DFT results

According to HSE06 on r2SCAN geometries, Sb on As's site at the As core of the 30° Shockley partial in GaAs (F-43m) (Burgers vector 1/6⟨112⟩, line along ⟨110⟩, glide plane (111), core structure: glide set, with its core atoms paired along the line, one defect per 16.0 Å of line) (remark: the same calculation in r2SCAN missed its lab check in Si) has an Eb to the dislocation (Eb > 0 attractive), EF − E_VBM = 0.12 eV of 0.24 eV and an Eb to the dislocation (Eb > 0 attractive), EF − E_VBM = 0.93 eV of 0.24 eV.

At the dielectric-dependent r2SCAN hybrid on r2SCAN geometries level, interstitial Li at the core of the 30° Shockley partial dislocation with P core atoms in indium phosphide (F-43m) (Burgers vector 1/6⟨112⟩, line along ⟨110⟩, glide plane (111), core structure: glide set, with its core atoms paired along the line, one defect per 16.7 Å of line) (remark: the same calculation in r2SCAN missed its lab check in Si; only the best place tried, as it's hardly bound or is repelled; includes the potential of a charged line, which depends on the cell) shows a segregation energy to the dislocation for charge state +1, sign chosen so that positive means attraction of -0.05 eV.